First-principles data

PET-MAD-S 1.6 (machine-learned potential) gives Ru5 Sc1 Zr4 [P4/mmm, #123] (remark: without LO-TO splitting) a top zone-centre optical mode of 291 cm^-1. PBEsol gives Ti3Sn2N5 [C2/m] a minimum atomic pair distance r$_{min}$ of 1.970 Å. HSE06 predicts that the (100) facet of Ge1 O8 Ti1 Zr2 [Cmmm, #65] (t$_{film}$ = 9.9 Å) has an average nearest-neighbor distance of 1.898 Å, a z$_{max}$ − z$_{min}$ of the slab's atomic positions of 9.152 Å and a minimum atomic pair distance r$_{min}$ of 1.787 Å. optB86b-vdW gives Sc4Ru2GaSn [R-3m] a N(E) within ~0.4 eV of E$_F$ of 0.528 states/eV per atom. r2SCAN gives oxygen-site fluorine (FO) (next to 2 Cu) in Cu1 Lu1 O3 [Pnma, #62] (1/24 substitution) a calculated energy gap between occupied and unoccupied states of 0.000 eV. LDA predicts that a neutral vacant copper site (VCu) (site 1 of 3) in Cu9 In2 Sc1 [C2/m, #12] (simulation box of 36 atoms) has a N(E) within ~0.4 eV of E$_F$ of 0.482 states/eV per atom. r2SCAN gives Fe1 Hf6 Ni1 [C2/m, #12] a lattice parameter a of 6.354 Å, a lattice parameter b of 6.354 Å and a lattice parameter c of 8.080 Å. r2SCAN gives Al substituting for Co in Heusler FeCo2Ge [Fm-3m] (1 in 16) a N(E) within ~0.4 eV of E$_F$ of 0.398 states/eV per atom, a spin polarisation in the vicinity of the Fermi level of -29.17 %, a net spin magnetization integrated over the cell of 47.77 Bohr magnetons and a max. atomic spin moment m$_s$ of 3.191 Bohr magnetons. LDA predicts that a neutral vacant cesium site (VCs) in As1 Cs1 Mn1 [P4/nmm, #129] (vs. pure elements, 24 atoms/cell) (remark: doubtful: it includes the strain energy of another functional's geometry) has a formation energy E$_f$ of 1.31 eV. r2SCAN gives silicon-site aluminum (AlSi) in Pt1 Si2 [Pnnm, #58] (1/16 substitution) a N(E) within ~0.4 eV of E$_F$ of 0.321 states/eV per atom. HSE06 predicts that Al2 Ba1 Ga2 Sr1 [P4mm, #99] has a N(E) within ~0.4 eV of E$_F$ of 0.230 states/eV per atom. PET-OMat-S (machine-learned potential) predicts that a neutral magnesium interstitial (Mg$_\text{i}$) in Ga2 Mg1 Zn6 [Immm, #71] (vs. pure elements, 27 atoms/cell) (remark: doubtful: a label or description may not fit the structure that was computed) has a formation energy E$_f$ of -0.07 eV. HSE06 gives Pb2CdSeTe2 [C2/m] a calculated bandgap of 0.66 eV. SG4 gives the (110) facet of Ru3 Sc4 Si1 [P4/mmm, #123] (t$_{film}$ = 11.4 Å) (remark: doubtful: it includes the strain energy of another functional's geometry) a surface formation energy of 2.00 J/m^2. vdW-DF3-opt1 gives Ca1 Sn2 Sr1 Zn2 [C2/m, #12] a mean atomic volume of 25.2 A^3/atom. r2SCAN predicts that vanadium-site chromium (Cr$_\text{V}$) in Cs2 F6 V1 [Fm$\bar{3}$m, #225] (1/4 substitution) has a lattice parameter a of 8.995 Å, a mean distance between the dopant and its 6 nearest neighbours of 1.876 Å and a relative variation of the volume per atom of 0.538 %.